DFT results

DFT-r2SCAN gives the (10-10) face of wurtzite magnesium telluride (11.9-Å-thick slab) an ionization potential of 6.1 eV.